AlH(CH3)2* → AlH(CH3)* + CH3* on Ru-precovered, Al-terminated RuAl(100) (22.3 Ru/nm²), 1.07 nm² cell
functional: harmonic transition-state theory on rev-vdW-DF2
remark: this method missed its lab check on clean surfaces' barriers; the barrier may be far too high, as the path may not begin at the reactant's lowest pose; the program warned about an electronic state; the layer is metastable; may be too fast, as any rise to the separated fragments isn't counted; further bonds break past the saddle
log10 γ at 300 °C, γ = reaction probability per gas-surface collision: 0.0

Magnéli phase Ti6O11 (space group P-1)
functional: optB88-vdW//rev-vdW-DF2
remark: not checked against measurements; has imaginary modes; its phonons are doubtful; open d shells are described poorly without a U
enthalpy of formation at 298 K from solid Ti and O2 gas at 1 bar (harmonic approximation): -3.269 eV atom⁻¹